Calculated properties

RPBE run on Sc4Ni5Si(2 1 1) surface (P4/m) (remark: on (211), next to Ni and Sc, at a higher saddle than the lowest, with the bond at 1.20 Å) finished: RPBE transition-state energy for N2 dissociation = 0.13 eV
RPBE run on La4ZnTe3(1 0 0) surface (Pm-3m) (remark: on the La2ZnTe side of (100), next to La and Zn, at a higher saddle than the lowest, with the bond at 2.06 Å) finished: RPBE transition-state energy for N2 dissociation = 0.31 eV